When GaAlSrB2O7 (space group R3, No. 146) is calculated with r2SCAN0, the computed smallest direct gap is 7.253 eV.
When Pb2PdLaSi (space group I4mm, No. 107) is calculated with hybrid DFT (HSE06), the density of states within about 0.2 eV of the Fermi level is 0.247 states/eV per atom.
We ran rVV10 on InAlO3 (space group C2/m) and found that its shear modulus (Hill average) is 52.02 GPa, its Young's modulus (Hill average) is 138.1 GPa and its Poisson's ratio (Hill average) is 0.328.
We ran TM on MoWNbSi6 (space group Fmm2, No. 42) and found that its density of states within about 0.2 eV of the Fermi level is 0.284 states/eV per atom.
We ran rSCAN on AuKSi2 (space group P4/mmm, No. 123) and found that its mean electron effective mass is 0.39 electron masses.
We ran DFT-PBEsol on TlCdInI2Br4 (space group C2) and found that its lowest optical phonon at the zone centre (negative if imaginary) is 23.76 cm⁻¹, its mean electronic relative permittivity is 4.685 and its long-wavelength refractive index (mean over directions) is 2.164.
When InGa5NPBi4 (space group Pmm2, No. 25) (at the lattice parameters of InGa5NPSb4) is calculated with DFT-PBEsol, the lowest optical phonon at the zone centre (negative if imaginary) is 20.85 cm⁻¹.
When ZnMgO2 (space group Pmmn) is calculated with DFT (LDA), the mean electronic relative permittivity is 4.061 and the long-wavelength refractive index (mean over directions) is 2.015.